Crystal & Space group & Functional & Result & observed \\
\hline
vanadium oxide V$_{2}$O$_{5}$ & C2/m, monoclinic & r²SCAN & ε$_{∞}$ (r2SCAN) 4.20 & V2O5 (Pmmn): electronic permittivity = 4 \\
intermetallic Pa$_{3}$Au & Cccm, orthorhombic & r²SCAN & ΔH$_{f}$ 0.03 eV/atom & - \\